Computed values

With SOGGA, we obtain for rhombohedral ordered SrSi0.5Ge0.5H6 [R-3m] a theoretical band gap Eg of 0.82 eV.